According to SevenNet-l3i5 (machine-learned potential), TaNb3O10 (Cm) (remark: doubtful: the cell and its end members may not have kept one structure) has an energy of mixing from Ta2O5 and Nb2O5 in the Cmmm structure of -0.703 meV/atom.

According to r2SCAN, trigonal Sc3In2GaN6 (P3m1) has an electron effective mass of 0.28 electron masses.

According to PBEsol, an isolated sheet of ZrSe2 has an electron affinity of 5.62 eV.

According to HSE06, the (11-20) surface of Al2PAs (P3m1) (9.9 Å film) has an electron affinity of 3.66 eV.

At the PBEsol level, the (11-20) rhombohedral NaMoSO surface (R3m) (6.1 Å thick) shows an ionization energy of 3.12 eV.

At the PBE+D3(BJ) level, neutral F_i in monoclinic In2GaAl3N6 (Cm) (supercell of 36 atoms) shows a calculated widest gap near the Fermi level of 1.667 eV and a calculated gap between filled and empty levels of 0.000 eV.

According to PBE+D3(BJ), trigonal PtTeSe (P3m1) has a density of states within about 0.4 eV of the Fermi level of 0.325 states/eV per atom and an energy of mixing from PtSe2 and PtTe2 in the P-3m1 structure of 4.968 meV/atom.

According to HSE06, the (010) orthorhombic Mg2SnS3 surface (Immm) (11.0 Å thick) has an ionization energy of 4.71 eV.

At the LDA level, monoclinic H4CdZnO4 (P2/m) shows a calculated smallest direct gap of 1.925 eV.

At the PBE level, the (11-20) LiNbO3-type MgSiO3 surface (4.9 Å thick) shows an electron affinity of 3.05 eV.

At the r2SCAN level, the (100) surface of SrCaTi2O6 (I-42m) (5.4 Å film) shows a calculated band gap of 3.64 eV.

At the PBE level, neutral Nb_Ta in tetragonal MgTaNbO6 (P-421m) (36-atom supercell, elemental reference states) (remark: doubtful: it includes the strain energy of another functional's geometry) shows a formation energy of 0.53 eV.